DFT results

hydroxylated α-Al2O3(0001) surface bearing 15.3 bridging OH per nm², reaction O-H* + B(OEt)3 → O-B(OEt)2* + EtOH (first ligand exchange), A_cell = 1.37 nm² by HSE06-D3(BJ)//r2SCAN+rVV10 → calculated thin-slab band gap including surface states before the reaction 5.65 eV, highest occupied level of the slab relative to the vacuum level before the reaction -6.32 eV, lowest unoccupied energy level of the starting slab with respect to vacuum -0.67 eV, calculated thin-slab Eg at the TS including surface states 5.74 eV, calculated post-reaction bandgap of the thin slab with surface states included and any volatile product desorbed 5.39 eV, position of the slab's highest filled level on the vacuum scale following the reaction and release of any volatile product -5.95 eV
Si(110) slab with H atoms on the remaining surface sites, band of the Ge-H stretch of GeH bonded to Ge and two Si (one mode per cell) at the reacting site after the step SiH3CH3(g) → SiH2CH3* + H* (at two bonded surface atoms (bare Ge and bare Ge)), 1.3 nm² per periodic cell by DFT-PBEsol (remark: not checked against measurements; the product may have lower forms) → IR intensity per cell with the field normal to the surface 11 km/mol
Si(001) 2×1 surface with the first layer replaced by Ge, without co-adsorbates, reaction SiHCl* → Si* + HCl(g) (elimination from an adsorbed fragment; the group's Cl leaves with one of its own H atoms) bridging neighbouring atoms of two dimers in one row (Ge and Ge), in-plane supercell area 2.36 nm² by rev-vdW-DF2//r2SCAN+rVV10 (remark: not checked against measurements; a lower path may exist; the products lie above the transition state; the saddle covers only part of the step) → kinetic barrier, largest minimum-to-TS energy rise 0.84 eV
clean α-Fe2O3(01-12) surface, reaction Fe(HCOO)2* + HCOOH(g) → Fe(HCOO)3* + H* (on O) at a top Fe atom (originally bonded to 5 O), 1.35 nm² slab cell by rev-vdW-DF2//r2SCAN+rVV10 (remark: not checked against measurements; a state may be metastable; the last uptake includes an O atom's return to its site) → ligand uptake energy (negative = exothermic) -1.02 eV
amorphous In-Ga-Zn-O (In:Ga:Zn = 2:3:1), Ga atom (bonded to 4 O; 3.62 Å from the defect) at interstitial H (charge +1; as a hydroxyl; nearest metals Ga at 2.6 Å, Ga at 2.6 Å, In at 2.7 Å, Zn at 2.8 Å and Ga at 2.8 Å) by LAK on r2SCAN geometries (remark: such values missed their lab check; a learned potential made the glass; includes a lasting rearrangement of the glass) → C_Q (e²qQ/h) of ⁷¹Ga 20.4 MHz
ordered Hf0.5Zr0.5O2 [Pc], defect pair of scandium at the hafnium position and a missing oxygen atom (Sc_Hf–V_O), polar orthorhombic phase, Hf and Zr in alternate (001) planes, charge 0, spin 1/2, on the O site with 2 Hf and 1 Zr at a mean 2.11 Å, about C1 symmetry, nucleus: Sc with 6 O at 2.11 to 2.29 Å, part of the defect, 3.91 Å from the atom with the most spin by r2SCAN on HSE06 geometries → Voronoi atomic spin population ρ 0.200 electrons
clean (2×2)-reconstructed InN(000-1) with indium adatoms, reaction GeH4(g) → GeH3* + H* (dissociative adsorption; GeH3 goes to the In adatom and H to the N rest atom) at an adatom and the nearest rest atom (bare In and bare N), in-plane supercell area 1.30 nm² by rev-vdW-DF2//r2SCAN+rVV10 (remark: not checked against measurements) → binding energy before reaction (negative if bound) -0.28 eV, energy of the product relative to the separated reactants -2.93 eV
hydrogenated amorphous Si network (H12Si108) in which 10% of the atoms are H, reaction Si-H + H2S → Si-SH + H2 of one molecule with one Si-H bond, at a single 1.5 Å bond chosen to give a low transition state, with the attacked Si bonded to 1 H and 3 Si and the departing H bonded to 1 Si by PBE0-D3(BJ) on r2SCAN+rVV10 geometries (remark: not checked against measurements; a learned potential made the glass; other bonds change too; some cells of the glass have a lower form) → E(pre-reaction complex) − E(empty glass) − E(free molecule) -0.56 eV